Calculated properties

We ran r2SCAN on Fe2RuAl3 (space group P4/mmm) and found that its ΔHf is -0.4 eV per atom.

When AlNiTi6 (space group Pm-3) (+1% biaxial strain in the (001) plane) is calculated with LDA, the volume is 15 Å³/atom.

We ran WC on Ni2CoFe (space group I4/mmm) and found that its magnetic moment is 1.4 Bohr magnetons per atom.

Measurements on MgSiO3 (phase not stated) find a refractive index of 1.65 (at 589 nm). We ran PBEsol on akimotoite (magnesium metasilicate) (space group R-3) and found that its absorption edge at α = 10 μm⁻¹ is 6.897 eV, its reflectivity at 589 nm is 8.252 %, its RI at 589 nm is 1.806, its extinction coefficient at 589 nm is 0.000, its RI at 193 nm is 2.111 and its extinction coefficient at 193 nm is 0.106.

When Hf4ZrSTe9 (space group Cm) is calculated with OFR2, the calculated band-gap energy is 0.0 eV.

We ran HSE06 on Cr3Sn2Se8 (space group C2/m) and found that its calculated band-gap energy is 0.0 eV.

When SnTa2TiS8 (space group P2/m) is calculated with rVV10, the volume is 21 Å³/atom.

When PbPtTi (space group F-43m) is calculated with PBEsol, the K0 is 137 GPa.

When KInSe2 (space group I-42d) is calculated with PBEsol, the ΔHf is -0.8 eV per atom.

When Ge2SnSiO8 (space group Pmmm) (+1% uniaxial strain along [001]) is calculated with r2SCAN, the maximum first-shell bond length around oxygen is 2.030 Å and the average lateral strain is -0.090 %.

When Au2La3 (space group P4/mbm) is calculated with r2SCAN, the ΔHf is -0.7 eV per atom.

When SnPb4Se3Te2 (space group I4mm) (-2% biaxial strain in the (001) plane) is calculated with HSE06, the volume is 30 Å³/atom.

When K3MoSe4 (space group I-43m) is calculated with PBEsol, the ΔHf is -0.8 eV per atom.

We ran HSE06 on Lu2TeS (space group R3m) and found that its volume is 23 Å³/atom.

We ran rVV10 on GaTlSeTe (space group R3m) and found that its density ρ is 6.266 g/cm³, its average nearest-neighbor distance is 2.719 Å, its length of lattice vector a is 4.201 Å and its average distance from the Tl site to its 4 nearest neighbors is 2.809 Å.

We ran rev-vdW-DF2 on molybdenum diselenide (space group R-3m) and found that its electronic DOS in a window of about ±0.2 eV centered on the Fermi energy is 0.338 states/eV per atom.